First-principles data

| Compound | Space group | Case | Method | Result |
|---|---|---|---|---|
| Cd4ZnS4Te | I-4m2 | - | DFT-r2SCAN | me* 0.14 m_0 |
| radium telluride (RaTe) | Fm3̄m | - | DFT-r2SCAN | calculated band gap 2.25 eV |
| Pb5Se4Te | Immm | (100) surface, 8.7 Å film | DFT (LDA) | ionization energy 4.70 eV |
| Hg2Zn3Se2Te3 | Cm | neutral O interstitial, 30-atom cell, from the pure elements | DFT-HSE06 | E_f -0.10 eV |